Simulation summary

We ran DFT (PBEsol) on Li$_2$HOCl (Pnma, #62) (-1.2% (001) biaxial strain) and found that its energy relative to the unstrained cell is 0.637 meV/atom and its mean in-plane stress, positive in tension is -0.409 GPa.
We ran MEAM (force field) on rock-salt TiN (Fm-3m) (+3% biaxial strain in the (110) plane, other dimensions held) and found that its energy relative to the unstrained cell is 37.93 meV/atom and its mean in-plane stress, positive in tension is 19.69 GPa.
When SnSi$_{11}$ (C222, #21) (-1.6% (001) biaxial strain) is calculated with DFT (PBEsol) (remark: doubtful), the energy relative to the unstrained cell is 6.100 meV/atom.
We ran DFT (PBE) on KLaHf$_2$O$_6$ (I$\bar{4}$2m, #121) (+3% strain applied along the [001] axis) and found that its energy relative to the unstrained cell is 9.373 meV/atom and its uniaxial stress, positive in tension is 7.054 GPa.
We ran DFT (PBE) on HgZnTe$_2$ (P$\bar{4}$m2, #115) (-3% (110) biaxial strain) and found that its energy relative to the unstrained cell is 8.801 meV/atom and its mean in-plane stress, positive in tension is -1.478 GPa.
We ran vdW-DF2 on TiPBr (P$\bar{6}$m2, #187) (-1.5% (0001) biaxial strain) and found that its energy relative to the unstrained cell is 4.813 meV/atom and its mean in-plane stress, positive in tension is -2.065 GPa.
When CdHgSe$_2$ (R3m, #160) (-1% (0001) biaxial strain) is calculated with PET-OMAD-S (machine-learned potential), the energy relative to the unstrained cell is 1.404 meV/atom and the mean in-plane stress, positive in tension is -0.810 GPa.
We ran SevenNet-0 (machine-learned potential) on ReO3-type WO$_3$ (+1.5% (110) biaxial strain) and found that its energy relative to the unstrained cell is 7.820 meV/atom and its mean in-plane stress, positive in tension is 5.694 GPa.
When AgBi$_2$S$_3$Br (P2$_1$/m, #11) (-2.4% strain applied along the [100] axis) is calculated with SevenNet-0 (machine-learned potential), the energy relative to the unstrained cell is 0.790 meV/atom and the uniaxial stress, positive in tension is -0.453 GPa.
When InAlNSb (R3m, #160) (-2.25% [1$\bar{1}$00] uniaxial strain, lateral dimensions fixed) is calculated with DFT (PBE) (remark: doubtful), the energy relative to the unstrained cell is 2.822 meV/atom.
When In$_4$Se$_3$S (Pm$\bar{3}$m, #221) (+3% [111] uniaxial strain, lateral dimensions fixed) is calculated with PET-OMat-S (machine-learned potential), the energy relative to the unstrained cell is 4.601 meV/atom and the uniaxial stress, positive in tension is 1.898 GPa.
We ran DFT (PBEsol) on VNbN$_2$ (P$\bar{6}$m2, #187) (+3% (11$\bar{2}$0) biaxial strain) (remark: doubtful: it includes the strain energy of another functional's geometry) and found that its energy relative to the unstrained cell is 50.03 meV/atom.
We ran MACE-MPA-0 (machine-learned potential) on FeCoPt$_2$B$_4$ (Pm, #6) (+1.6% (100) biaxial strain, out-of-plane dimension fixed) (remark: doubtful: it relaxed to a cell whose proportions differ from the given one's by over 8%) and found that its energy relative to the unstrained cell is 5.112 meV/atom and its mean in-plane stress, positive in tension is 4.937 GPa.
When quartz-type GaPO$_4$ (+2.4% (0001) biaxial strain, out-of-plane dimension fixed) is calculated with DFT (PBE), the energy relative to the unstrained cell is 2.937 meV/atom and the mean in-plane stress, positive in tension is 1.793 GPa.
We ran PET-OMat-S (machine-learned potential) on X1-Lu$_2$SiO$_5$ (-0.75% (001) biaxial strain) and found that its energy relative to the unstrained cell is 1.447 meV/atom and its mean in-plane stress, positive in tension is -2.519 GPa.
We ran PET-OMAD-S (machine-learned potential) on LaRu$_3$Si$_2$ (P6/mmm, #191) (+1.2% (0001) biaxial strain) and found that its energy relative to the unstrained cell is 3.744 meV/atom and its mean in-plane stress, positive in tension is 2.116 GPa.